Calculated properties

Rb2Ca2PAs in #99 | DFT-HSE06 | average volume per atom 34 Å3/atom
Co8Sn in I4/mmm | DFT-PBEsol | lowest q = 0 optical phonon frequency ν_opt (minus sign if imaginary) 121.4 cm-1